Q: What does r2SCAN+rVV10 give for a free-standing ZrO2 slab (parent phase: polar orthorhombic Pca21, orientation: (001), cation layers: 6) (polar axis c, 1×2 cell, with 2 × (OH⁻ added on the positive face and H⁺ added on the negative face), doped with 1 Si for Zr per 53 Å² cell, dopants in the outermost cation layer at the polarization's negative face) (remark: not checked against measurements; sensitive to the arrangement of H)?
A: The ΔE_vac(doped) − ΔE_vac(undoped) with ΔE_vac taken as positive minus negative polar face is -0.96 eV.

Q: What does PBEsol on r2SCAN+rVV10 geometries give for a free-standing (001) film of 6 cation layers cut from polar orthorhombic (Pca21) HfO2 (polar axis c, 1×2 cell, with 2 × (OH⁻ added on the positive face and H⁺ added on the negative face), doped with 1 Nb for Hf and 1 N for O per 52 Å² cell, dopants in the outermost cation layer at the polarization's negative face) (remark: not checked against measurements; sensitive to the arrangement of H)?
A: The ΔE_vac(doped) − ΔE_vac(undoped) with ΔE_vac taken as positive minus negative polar face is -1.25 eV.

Task: estimate the LDA on r2SCAN+rVV10 geometries result for a free-standing (001) film of 6 cation layers cut from polar orthorhombic (Pca21) HfO2 (polar axis c, 1×2 cell, with 2 × (OH⁻ added on the positive face and H⁺ added on the negative face), doped with 1 Y for Hf and 1 interstitial H per 52 Å² cell, dopants in the outermost cation layer at the polarization's positive face) (remark: not checked against measurements; sensitive to the arrangement of H).
Answer: ΔE_vac(doped) − ΔE_vac(undoped) with ΔE_vac taken as positive minus negative polar face -0.59 eV

Task: estimate the PBEsol on r2SCAN+rVV10 geometries result for a free-standing HfO2 slab (parent phase: polar orthorhombic Pca21, orientation: (001), cation layers: 6) (polar axis c, 1×2 cell, with 2 × (OH⁻ added on the positive face and H⁺ added on the negative face), doped with 2 Sc for Hf and 1 O vacancy per 52 Å² cell, dopants in the outermost cation layer at the polarization's negative face) (remark: not checked against measurements; sensitive to the arrangement of H).
Answer: ΔE_vac(doped) − ΔE_vac(undoped) with ΔE_vac taken as positive minus negative polar face 0.02 eV

Task: estimate the PBEsol on r2SCAN+rVV10 geometries result for a free-standing HfO2 slab (parent phase: polar orthorhombic Pca21, orientation: (001), cation layers: 6) (polar axis c, 1×2 cell, with 2 × (OH⁻ added on the positive face and H⁺ added on the negative face), doped with 1 Mg for Hf and 1 O vacancy per 52 Å² cell, dopants in the outermost cation layer at the polarization's positive face) (remark: not checked against measurements; sensitive to the arrangement of H).
Answer: ΔE_vac(doped) − ΔE_vac(undoped) with ΔE_vac taken as positive minus negative polar face -0.26 eV

Task: estimate the PBEsol on r2SCAN+rVV10 geometries result for a free-standing HfO2 slab (parent phase: polar orthorhombic Pca21, orientation: (001), cation layers: 6) (polar axis c, 1×2 cell, with 2 × (OH⁻ added on the positive face and H⁺ added on the negative face), doped with 2 In for Hf and 1 O vacancy per 52 Å² cell, dopants in the outermost cation layer at the polarization's negative face) (remark: not checked against measurements; sensitive to the arrangement of H).
Answer: ΔE_vac(doped) − ΔE_vac(undoped) with ΔE_vac taken as positive minus negative polar face -0.11 eV

Q: What does LDA on r2SCAN+rVV10 geometries give for a free-standing (001) film of 6 cation layers cut from polar orthorhombic (Pca21) HfO2 (polar axis c, 1×2 cell, with 2 × (OH⁻ added on the positive face and H⁺ added on the negative face), doped with 2 La for Hf and 1 O vacancy per 52 Å² cell, dopants in the outermost cation layer at the polarization's positive face) (remark: not checked against measurements; sensitive to the arrangement of H)?
A: The ΔE_vac(doped) − ΔE_vac(undoped) with ΔE_vac taken as positive minus negative polar face is -0.36 eV.

Task: estimate the r2SCAN on r2SCAN+rVV10 geometries result for a free-standing Hf0.5Zr0.5O2 slab (parent phase: polar orthorhombic Pca21, orientation: (100), cation layers: 6) (polar axis c, Hf and Zr in alternate planes, 1×2 cell, bare, doped with 1 Sr for Hf and 1 O vacancy per 51 Å² cell, dopants in the middle layers) (remark: not checked against measurements; its sign can depend on which middle layer the dopants took).
Answer: Δ(ΔE_vac) on doping (higher minus lower vacuum-level face of the undoped film) -0.61 eV